{"formula": "CaSn4Te5", "sg": "Immm, no. 71", "case": "at 300 K", "xc": "r2SCAN+rVV10", "lattice thermal conductivity [W m-1 K-1]": 1.3, "monoisotopic lattice thermal conductivity [W m-1 K-1]": 1.3, "κL at 100 nm grain size [W m-1 K-1]": 1.2, "lattice contribution to the thermal diffusivity [mm²/s]": 0.99, "volumetric specific heat at constant volume [MJ/(m³ K)]": 1.28, "heat-capacity-weighted anharmonic phonon linewidth as a percentage of frequency": 5.6}
{"formula": "LiBaZr2F11", "sg": "I4/m", "case": "at 300 K", "xc": "r2SCAN", "lattice thermal conductivity κL in the a direction [W m-1 K-1]": 2.4, "κL along b [W m-1 K-1]": 2.4, "lattice thermal conductivity along the c axis [W m-1 K-1]": 1.4}
{"formula": "GaAlO3", "sg": "R32", "case": "at 300 K", "xc": "r2SCAN", "lattice thermal conductivity [W m-1 K-1]": 15, "monoisotopic lattice thermal conductivity [W m-1 K-1]": 15, "κL at 100 nm grain size [W m-1 K-1]": 8.4, "lattice contribution to the thermal diffusivity [mm²/s]": 4.7, "volumetric specific heat at constant volume [MJ/(m³ K)]": 3.15, "heat-capacity-weighted anharmonic phonon linewidth as a percentage of frequency": 1.3}
{"formula": "Y2NiPdO6", "sg": "P21/c", "case": "at 600 K", "xc": "r2SCAN+U", "lattice thermal conductivity [W m-1 K-1]": 2.7, "monoisotopic lattice thermal conductivity [W m-1 K-1]": 2.8, "κL at 100 nm grain size [W m-1 K-1]": 2.4, "lattice contribution to the thermal diffusivity [mm²/s]": 0.80, "volumetric specific heat at constant volume [MJ/(m³ K)]": 3.42, "heat-capacity-weighted anharmonic phonon linewidth as a percentage of frequency": 4.3}